| Formula | Space group | Case | Method | Remark | Surface energy γ [J/m2] |
|---|---|---|---|---|---|
| BiNiLa3(101) surface | Pnma | no spin | r²SCAN | - | 0.75 |
| Mo5TaK2Te6(001) surface | Pm | - | r²SCAN | - | 0.16 |
| IrReHf2(101) surface | P4/mmm | - | r²SCAN | - | 2.85 |
| Zr2Co3Ga | P63/mmc | (10-12) surface, no spin | PBEsol | - | 2.21 |
| AsTe5(150) surface | Cmmm | - | r²SCAN+rVV10 | - | 0.30 |
| Hf2AlCuN4(0001) surface | P3m1 | - | r²SCAN | may be polar | 1.89 |
| Cu4GeS4(100) surface | P21/c | - | r²SCAN | perhaps lowered by a distortion | 0.49 |
| ZnCs4Se3(100) surface | Pnma | - | r²SCAN+rVV10 | - | 0.18 |
| ZrGe7O16(101) surface | I-4 | - | r²SCAN | - | 0.88 |
| TaAl2CuN4(0001) surface | P-3m1 | - | r²SCAN | may be polar | 1.95 |
| Ca3TeSeS(10-10) surface | P63mc | - | r²SCAN+rVV10 | - | 0.73 |
| Na3SeS2(01-11) surface | P321 | - | r²SCAN+rVV10 | - | 0.44 |
| Al13Li12O26(11-23) surface | R-3 | - | r²SCAN | - | 1.40 |
| Ag3AsO4(110) surface | I-42m | - | r²SCAN | - | 0.44 |
| Pt9Sc5Si7(20-21) surface | P-6 | - | r²SCAN | - | 1.68 |
| NiV6Ge(221) surface | Pm-3 | - | PBEsol | - | 2.82 |